Calculated properties

When TlBaBr3 (Cmcm) is calculated with r2SCAN+rVV10, the DOS-weighted average of E − E_VBM over occupied Br 4p states is -1.12 eV.
We ran r2SCAN+rVV10 on Au2Bi4Rh (C2/m, #12) and found that its Fermi-level density of states is 0.48 per eV per atom.